DFT results

Crystal; Symmetry; Case; Theory; Remark; Result
bare Pt(111); -; ordered monolayer of the alcohol C4H10O (R-OH → RO* + ½ H2, R = butyl), 4.28 molecules per nm², 2 per cell; optB88-vdW on rev-vdW-DF2 geometries; "not checked against measurements; noisy by about 0.05 eV"; work function of the surface without the monolayer 5.99 eV
amorphous In-Ga-Zn oxide (In:Ga:Zn = 2:1:1); -; "In atom (neighbours O at 2.12, 2.13, 2.17, 2.17, 2.19 and 2.61 Å; nearest metal Ga at 3.04 Å; 4.5 Å from the defect) at an O vacancy with one H 2.0 Å away (charge 0; as H on metal; the missing O was bonded to 1 In, 1 Ga and 1 Zn; the metals nearest to the vacant site are Ga at 1.7 Å, In at 2.3 Å, Zn at 2.6 Å, Zn at 2.9 Å and Ga at 3.4 Å)"; LAK on r2SCAN geometries; "a learned potential made the glass; this form is never the stable one in HSE06"; "s-projected atomic spin population (PAW sphere) 0.001 electrons; p-projected spin density integrated over the atomic PAW sphere 0.000 electrons; d component of the site-projected spin magnetisation (PAW sphere) 0.000 electrons"
reaction in which HO2⁻ in water oxidizes the silicon–silicon bond of the Si model cluster Si(SiH3)F2-SiH3; -; 2 extra explicit H2O, [etchant] = 1 M, multistep oxidation pathway; r2SCAN-D4/SMD//B3LYP-D4; "this method missed its lab check; in ωB97M-V/SMD it lies below a neighboring minimum, so is no barrier from that side"; activation free energy from the separated reactants to the first transition state (Si–O bond formation) at 25 °C 18.1 kJ mol⁻¹
alpha-aluminum oxide; -; Mg substituting for Al next to Ca substituting for Al, charge -1, spin 1/2, about C1 symmetry, nucleus: Al with 6 O at 1.85 to 1.98 Å, 1.85 Å from the atom with the most spin; hybrid DFT (HSE06); -; "quadrupole coupling constant C_Q(²⁷Al) -1.86 MHz; asymmetry parameter η 0.71; spin density integrated over the atom's Voronoi cell -0.002 electrons; s-projected spin magnetization within the atom's PAW sphere -0.001 electrons; p-projected spin magnetization within the atom's PAW sphere -0.003 electrons"
reaction ZrCpCl* → ZrCl* + (Cp)* on Al-terminated D023-ZrAl3(110); -; -; rev-vdW-DF2; "a much lower path may exist; DFT didn't follow the whole path"; "stretched Zr-C bond length in the TS geometry (bond breaking) 4.04 angstrom; imaginary frequency of the transition state (magnitude, rigid slab) 72 cm^-1; q_ads(TS), net Bader charge -0.19 e; zero-point energy contribution to the forward activation barrier -0.06 eV"
vertical stack of monolayer GaS (top) and polar monolayer CuGaP2Se6 (bottom); -; √3×√3 GaS on the Cu side of the 1×1 polar layer, rotated 30°, polar layer strained to match and polarized toward the interface; HSE06 on r2SCAN+rVV10 geometries; not checked against measurements; "E_VBM referred to the vacuum level above, at Γ after zone folding into the supercell BZ -5.860 eV; VBM weight on layer 1 from the bottom 100 %; VBM weight on layer 2 from the bottom 0.00 %; conduction band edge position at the folded-zone centre, referred to the vacuum above the upper surface -3.875 eV; layer-resolved CBM weight (layer 1, numbered bottom to top) 92 %; layer-resolved CBM weight (layer 2, numbered bottom to top) 8 %"
OH-terminated monoclinic HfO2(001) (7.6 bridging OH nm⁻²); -; "band of the bend of OH bonded to two Hf (mixed with the antisymmetric Hf-O stretch of O bonded to three Hf; the 4th highest in wavenumber of 4 such; one mode per cell) at the reacting site after the step O-H* + O-HfCl3* → (O)2HfCl2* + HCl (earlier: HfCl4 binds at O-H and loses Cl as HCl; one surface proton had also moved), 1.1 nm² supercell"; r2SCAN+rVV10; "such values missed their lab check in r2SCAN+rVV10; the product may have lower forms"; harmonic vibrational frequency 661 cm^-1
quartz (silica); P3221; Li interstitial next to Sn substituting for Si, lowest-energy configuration for each charge state; DD-r2SCAN; not checked against measurements; Ω_rel at q = 0 35.9 Å3
rutile tin dioxide; P42/mnm; Mg substituting for Sn, net magnetization 2 μB (q = 0), 1 μB (q = -1); DFT (r2SCAN); "the spin is unsure; a lower electronic state was found; depends on the cell's size; such values missed their lab check"; "reorganization energy in charge state 0, from the optimized geometry of charge state -1 0.31 eV; S (q = 0, from the q = -1 geometry) 5.0; effective vibrational quantum ħΩ at charge 0 along the generalized coordinate Q between charge states 0 and -1 22 meV; reorganization energy in charge state -1, from the optimized geometry of charge state 0 0.33 eV; S (q = -1, from the q = 0 geometry) 5.3; effective vibrational quantum ħΩ at charge -1 along the generalized coordinate Q between charge states 0 and -1 28 meV"
aqueous-phase scission of the gallium–oxygen bond in Ga(OH)F(H2O)-OGa(OH)2(H2O) (a molecular model for Ga2O3) by HCl; -; 3 additional explicit water molecules, 1 M preassociated etchant, incoming ligand binds to the metal first; PBE0-D3(BJ)/SMD//B3LYP-D4; "this method missed its lab check; the metal has fewer neighbors than in many solids, so may react far more easily than its film; the metal may hold too few waters; ωB97M-V's barriers on metals are below measured ones; forms with a further bridge, which can be much lower, were left out"; log10 of the pseudo-first-order Eyring rate constant per bond in s⁻¹ at 25 °C and 1 mol/L preassociated etchant 4.6
regular hafnium–oxygen bond near the interface of amorphous HfO2 on monolayer WS2; -; 2.2 Å into the amorphous HfO2 from interface 1, total charge 0, reaction: Hf-O + HF → Hf-F + H-O; r2SCAN+rVV10; "one path at one site in one model; the start was held apart, and is no minimum; not checked against measurements"; E_IS relative to neutral site + HF(g) 0.11 eV
Ge–Si bond oxidation reaction between Ge(SiH3)2(OH)-SiH3 (cluster representation of SiGe) and the aqueous H2O2/HCl system; -; 3 extra explicit H2O, preassociated etchant at 1 mol/L, multistep oxidation; ωB97M-V/C-PCM//B3LYP-D4; this method missed its lab check; product-complex free energy at 25 °C, referenced to the free reactants -445.7 kJ mol⁻¹
amorphous In-Ga-Zn oxide (In:Ga:Zn = 1:1:2); -; "Zn atom (neighbours O at 1.93, 1.99 and 2.02 Å; H at 1.68 Å; nearest metal In at 3.09 Å; 1.68 Å from the defect) at an O vacancy holding one H (charge -1; as H on metal; the missing O was bonded to 2 In and 2 Zn; nearest metals Zn at 1.9 Å, In at 2.1 Å, Zn at 2.7 Å, In at 3.0 Å and Ga at 3.2 Å)"; r2SCAN ΔSCF; "not checked against measurements; a learned potential made the glass; metals trap two of the electrons, and in HSE06 such forms are almost never as stable as charge +1; without the cell's charged background, about 0.2 eV higher per unit of positive charge"; ΔBE(Zn 2p) relative to the Zn mean in the defect-free film 0.57 eV
an O dangling bond (backed by one Si) near the interface of amorphous SiO2 on monolayer MoS2; -; 1.1 Å into the amorphous SiO2 from interface 1; TASK; "one site in one model; one charge is only metastable; includes a wider rearrangement of the stack; the defect moves or rebonds away from this site; the same calculation in HSE06 missed its lab check"; "Fermi level at the +1/0 charge-state crossover, relative to the monolayer MoS2 VBM -0.78 eV; Fermi level at the +1/-1 charge-state crossover, relative to the monolayer MoS2 VBM -0.66 eV"
rock salt Al0.75Sc0.25N with Mg on 8.33% of the cation sites and Ti on 8.33% of the cation sites; -; stress-free, one quasi-random Al28Sc12Ti4Mg4N48 cell; DFT-PBEsol; the same calculation in r2SCAN+rVV10 missed its lab check; total energy difference with respect to the wurtzite phase -16.1 meV per formula unit
m-zirconium dioxide; -; Sc substituting for Zr next to Cl substituting for O, charge -1, spin 1/2, on the O site with 3 Zr at a mean 2.09 Å, about C1 symmetry, nucleus: Zr with 6 O at 2.11 to 2.28 Å and 1 Cl at 2.44 Å, with the most spin; hybrid DFT (HSE06); "hardly checked against measurements for such a metal; much of the isotropic part may be the PAW potential's error; the isotropic part is numerically unsure by about 3 MHz; the orbital term is left out, and may be large; the isotropic part lacks core polarization"; ⁹¹Zr Fermi contact term A_iso 59.7 MHz
Si2N2O glass; -; one N2 molecule, at one cell's bottleneck, in a ring of 7 Si, 5 N and 2 O atoms, centred 1.54 Å from the nearest atom of the undisturbed glass, closest contact N to O 2.27 Å; r2SCAN+rVV10; "a learned potential made the glass; for the intact gas, which may also react with the glass"; "length of the diffusive jump over the energy barrier 4.5 angstrom; greatest start-to-end displacement of an atom of the glass matrix in the activated hop 0.3 angstrom; ΔE‡ for that one hop from the shallower to the deeper site (coarser settings) 1.75 eV; barrier height of that single hop above the lower of its two minima, at coarser numerical settings 3.75 eV"
reaction Ru(CH3)Cp(CO)2* → Ru(CH3)Cp(CO)* + CO* on Ru(0001) precovered with 1.9 (Cp) per nm²; -; 1.59 nm² surface supercell; rev-vdW-DF2; this method missed its lab check on clean surfaces' barriers; "forward barrier E_a,fwd, referenced to the adsorbed reactant 0.30 eV; energy of the activated complex relative to the reactant in the gas phase -2.56 eV"
amorphous indium zinc oxide with an atomic In:Zn ratio of 2:1; -; In atom (bonded to 5 O at 2.02 to 2.22 Å), defect-free, melt-quenched sample 4; r2SCAN with semicore states; "such values missed their lab check, which had only other elements; a learned potential made the glass"; ¹¹⁵In C_Q -226 MHz
Co(0001) with no preadsorbed species; -; "band of the symmetric Co-Mo stretch of Mo bonded to three Cl, five Co and O (mixed with the motion of the slab's own bonds; one mode per cell) at the reacting site after the step MoOCl4 → MoOCl3* + Cl*, 0.8 nm² supercell"; r2SCAN+rVV10; "not checked against measurements; the product may have lower forms; less sure, as it couples to atoms that were held"; surface-normal component of the infrared intensity per cell 0.0 km/mol
(110) CuCl; -; reaction Cu* + Cl* + CO(g) → Cu vacancy + CuCl(CO)(g) at a top Cu atom (originally bonded to 3 Cl), surface unit cell of 1.60 nm²; ωB97M-V//r2SCAN+rVV10; "not checked against measurements; the whole slab distorted, so it may not be the real surface"; total reaction energy per atom removed 1.13 eV
wurtzite AlN; P63mc; S on N's site next to Ti on Al's site, charge +1, spin 1/2, about Cs symmetry, nucleus: Al with 4 N at 1.85 to 1.94 Å, 2.72 Å from the atom with the most spin; PBEsol on HSE06 geometries; the sign means little, as η is near 1; quadrupole coupling constant C_Q(²⁷Al) -6.41 MHz
rhombohedral Bi2Se3; R-3m; interstitial Ta; hybrid DFT (HSE06); "a lower state may be missing; spin-orbit coupling matters here, and is left out; less sure for a partly filled d or f shell; this method missed its lab check"; "(4+/3+) thermodynamic transition level above the valence band edge 0.77 eV; (4+/3+) thermodynamic transition level below the conduction band edge 0.07 eV"
gallium antimonide; F-43m; Sb PKA, T = 0 K, 144 atoms, CN = 4 (Ga), initial velocity along [1 0.08 0.09], 55° off the PKA→bonded neighbor vector, impact parameter b = 1.6 Å to Ga 4.8 Å ahead; r2SCAN molecular dynamics; -; "maximum kinetic energy of any atom other than the PKA at a recoil energy of 6.91 eV 0.8 eV; maximum kinetic energy of any atom other than the PKA at a recoil energy of 8.29 eV 1.3 eV; maximum kinetic energy of any atom other than the PKA at a recoil energy of 9.95 eV 0.7 eV; maximum kinetic energy of any atom other than the PKA at a recoil energy of 11.9 eV 0.7 eV; maximum kinetic energy of any atom other than the PKA at a recoil energy of 13.1 eV 0.9 eV; maximum kinetic energy of any atom other than the PKA at a recoil energy of 14.3 eV 1.0 eV"